Computed values

* 3R-copper gallium oxide, ε_[0001] = +1.6%, uniaxial: r2SCAN E(ε) − E(0) 3.857 meV per atom, uniaxial tensile stress (negative in compression) 7.084 GPa
* ScB3N4 [Pm, monoclinic]: HSE06 computed bandgap 1.97 eV
* SrAs3 [C2/m]: vdW-DF2 cell volume per atom 28.8 Å³/atom
* IrAsO4 [I41md, tetragonal]: r2SCAN cell volume per atom 10.3 Å³/atom
* MnIrTe [F-43m, cubic]: r2SCAN bulk modulus 129 GPa
* BaSrTe2O6 [R-3, rhombohedral]: MACE-MPA-0+D3(BJ) (machine-learned potential) Hill-averaged shear modulus G_H 18.49 GPa, Hill Young's modulus E_H 48.29 GPa, elastic stiffness coefficient c11 93.44 GPa, elastic stiffness coefficient c12 46.03 GPa, elastic stiffness coefficient c13 27.07 GPa, elastic stiffness coefficient c33 37.83 GPa
* LaZnAsN [R3m]: PBEsol lowest ω_opt(Γ) (< 0 if imaginary) 85.45 cm⁻¹, phonon-limited basal-plane resistivity at 300 K 62.99 μΩ cm, c-axis ρ_e-ph at 300 K 94.32 μΩ cm, EPC constant λ 0.620, electronic mean free path at T = 300 K 2.762 nm
* Zr4GaSi [I422, tetragonal]: MACE-MPA-0 (machine-learned potential) cell volume per atom 19.8 Å³/atom
* MgCu3S2Te2 [R3m, rhombohedral]: PBEsol cell volume per atom 21.6 Å³/atom
* LiBeAs [P63mc, hexagonal]: LDA CBM effective mass 0.34 mₑ
* LiNbPtZn [F-43m, cubic]: r2SCAN CBM effective mass 0.23 mₑ
* Ba2AgP [R-3m, rhombohedral]: PET-OMat-S+D3(BJ) (machine-learned potential) cell volume per atom 37.8 Å³/atom
* InGaS2 [I4/mcm]: r2SCAN cell volume per atom 23.0 Å³/atom
* θ-manganese mononitride [I4/mmm, tetragonal], biaxially strained by +1.6% in the (001) plane: optPBE-vdW electronic density of states near the Fermi level (within about 0.4 eV) 0.469 states/eV per atom, largest single-site spin moment (m_max) 3.147 Bohr magnetons, E(ε) − E(0) 6.400 meV per atom, average in-plane stress (σ_xx + σ_yy)/2 (tensile > 0) 6.462 GPa; vs lab value: unstrained MnN (θ, tetragonally distorted rocksalt, I4/mmm): ordered moment = 3.3 μB (for Mn, 298 K, neutron powder diffraction)
* ScAl4P3Se3 [Pmm2, orthorhombic]: MACE-MPA-0 (machine-learned potential) Hill-averaged shear modulus G_H 22.05 GPa, Hill Young's modulus E_H 57.77 GPa, Poisson's ratio (Hill) 0.310, polycrystalline P-wave velocity 5.144 km/s, transverse sound velocity v_t of the polycrystalline aggregate 2.698 km/s, elastic Debye temperature θ_D 311.2 K
* MgCu2SbS4 [I-42m, tetragonal]: vdW-DF3-opt1 electronic density of states near the Fermi level (within about 0.2 eV) 0.415 states/eV per atom
* YScB4 [P6/mmm, hexagonal]: OFR2 formation energy per atom -0.76 eV atom⁻¹
* Ca4Zn2SbAsBi2 [Cm, monoclinic]: r2SCAN lowest ω_opt(Γ) (< 0 if imaginary) 49.86 cm⁻¹
* BaCa2S3 [P-3m1, trigonal]: PET-OMat-S (machine-learned potential) bulk modulus 50 GPa
* Ti3N4 (titanium(IV) nitride) [R-3m, rhombohedral]: LDA (remark: without LO-TO splitting) highest-frequency Γ mode without LO–TO splitting 729 cm⁻¹
* BaOs2O6 [P-31m, trigonal]: PBEsol lowest ω_opt(Γ) (< 0 if imaginary) 54.36 cm⁻¹
* B2 RuAl [Pm-3m], -1.2% uniaxial strain along [001]: rev-vdW-DF2 ρλ perpendicular to the c-axis 5.601 10⁻¹⁶ Ω m², out-of-plane (c-axis) ρλ product 5.362 10⁻¹⁶ Ω m², E(ε) − E(0) 1.465 meV per atom, uniaxial tensile stress (negative in compression) -2.930 GPa
* CsRbZn2As2 [P-3m1, trigonal]: r2SCAN formation energy per atom -0.57 eV atom⁻¹
* AlSnO3 [P-31m, trigonal]: MACE-MPA-0 (machine-learned potential) elastic stiffness coefficient c11 189.3 GPa, elastic stiffness coefficient c12 78.57 GPa, elastic stiffness coefficient c13 45.29 GPa, elastic stiffness coefficient c33 127.7 GPa, elastic stiffness coefficient c44 -10.36 GPa
* CsNaH2I4 [I422]: TPSSh computed bandgap 3.88 eV
* Ba4PBiO [I4mm]: rev-vdW-DF2 computed bandgap 0.56 eV
* Nb2CSeTe [Cm, monoclinic]: rev-vdW-DF2 electronic density of states near the Fermi level (within about 0.4 eV) 0.275 states/eV per atom
* Sc2Te2S [R-3m]: HSE06+D3(BJ) bulk modulus 43 GPa
* Pb2Sn2HgS5 [Cm, monoclinic], biaxially strained by -0.75% in the (010) plane: HSE06 cell volume per atom 25.8 Å³/atom
* Cs2LiScCl6 [Fm-3m]: PET-OMAD-S (machine-learned potential) formation energy per atom -2.14 eV atom⁻¹
* Rh10SnPb [C2/m, monoclinic]: r²SCAN+SOC cell volume per atom 14.9 Å³/atom
* Rb2TeBr5Cl [I4, tetragonal]: r²SCAN+D3(BJ)-ATM (remark: doubtful: it includes the strain energy of another functional's geometry) formation energy per atom -1.40 eV atom⁻¹